DFT results

## orthorhombic calcium chloride in Pnnm, #58, (010)-oriented surface, t_film = 9.7 Å
r²SCAN+D3(BJ) results
conduction band minimum below the vacuum level: 2.19 eV

## 2H-SnS2 in P-3m1, sheet, 3 layers
PBE+D3(BJ) results
conduction band minimum below the vacuum level: 5.18 eV
expt.: SnS2 (P-3m1): electron affinity = 4.16 eV (single crystal, 300 K, slight surface contamination, possible band bending, XPS and IPES)

## AgBiO2 in Pmc21, #26, (110)-oriented surface, t_film = 10.6 Å
DFT-PBEsol results
conduction band minimum below the vacuum level: 2.87 eV

## Ga2Al3P2As3 in Imm2, #44, (100)-oriented surface, t_film = 4.0 Å
PBE+D3 results
conduction band minimum below the vacuum level: 3.43 eV

## ZnGeN2 (zinc germanium nitride) in P21/c, #14, (010)-oriented surface, t_film = 6.4 Å
HSE06@PBE results
conduction band minimum below the vacuum level: 3.89 eV

## HfSeS in P3m1, #156, isolated sheet, 4 monolayers
HSE06@PBE results
remark: doubtful
conduction band minimum below the vacuum level: 4.70 eV

## anatase HfO2 in I41/amd, (110) surface, 5.7 Å film
DFT-PBE results
conduction band minimum below the vacuum level: 2.91 eV
expt.: HfO2 (phase not stated): electron affinity = 2.5 eV

## HfSnSeS3, isolated sheet
DFT-PBEsol results
conduction band minimum below the vacuum level: 6.26 eV

## HfVO4 in P21/c, #14, (001)-oriented surface, t_film = 5.1 Å
DFT-PBEsol results
conduction band minimum below the vacuum level: 4.20 eV

## SnGe4Si in Imm2, #44, (100)-oriented surface, 4.1 Å slab, dangling bonds saturated with H
DFT-PBE results
conduction band minimum below the vacuum level: 3.36 eV

## Bi4SSe5, gallium-for-bismuth substitution (Ga_{Bi}) (site 2 of 4) in a sheet, sublattice concentration 1/8
DFT-PBE results
conduction band minimum below the vacuum level: 4.78 eV

## SnHfO3 in R-3, #148, isolated sheet, 2 monolayers
BLYP results
remark: doubtful: the result may have an error that comes from the set-up or the analysis
conduction band minimum below the vacuum level: 2.36 eV